## InGaZnO4 (amorphous), Zn atom (bonded to 4 O; 3.93 Å from the defect) at interstitial H (charge -1; as H on metal; nearest metals Ga at 1.6 Å, Zn at 2.9 Å, Ga at 3.2 Å, In at 3.2 Å and Ga at 3.3 Å)
r²SCAN results
remark: not checked against measurements; a learned potential made the glass; usually not the lowest form at this charge; without the cell's charged background, about 0.2 eV higher per unit of positive charge; with the core hole its sign may differ
Zn 1s XPS binding energy shift (initial-state approximation) referenced to the mean of all Zn sites in the defect-free film: -0.16 eV
initial-state chemical shift of the Zn 1s XPS binding energy from the same atom's defect-free value: -0.04 eV